formula & symmetry & theory & Fermi-level DOS including spin-orbit effects [per eV per atom] \\
\hline
Hf5Te8 & C2/m & r2SCAN+rVV10 & 0.41 \\